- TiSn₂SiO₈ (space group C2/m): MACE-MPA-0 (machine-learned potential) formation energy -2.32 eV per atom